Calculated properties

According to transition-state theory on HSE06-D3(BJ)//r2SCAN+rVV10 with a ωB97M-V cluster correction, the etch step (*O)2SiF2 + HCl(g) + NH3(g) → (*O)SiClF2 + *OH + NH3(g) (HCl breaking the Si-O back bond, with NH3 as the proton's relay; once the site has reacted with 1 HF) on single-silanol-terminated (101) surface of α-cristobalite SiO2 with a hydroxyl density of 4.9 nm⁻² (1.63 nm² supercell) (remark: r2SCAN+rVV10 missed its lab check on barriers; a higher saddle may lie on the way; a proton is already shared or passed in the adsorbed state; the products lie above the transition state; the saddle covers only a later part of the step) has a log10 of the elementary-step rate constant in s⁻¹ from the adsorbed state at T = 25 °C of -10.5, a log10 of the elementary-step rate constant in s⁻¹ from the adsorbed state at T = 250 °C of -0.6 and a log10 of the elementary-step rate constant in s⁻¹ from the adsorbed state at T = 600 °C of 4.7.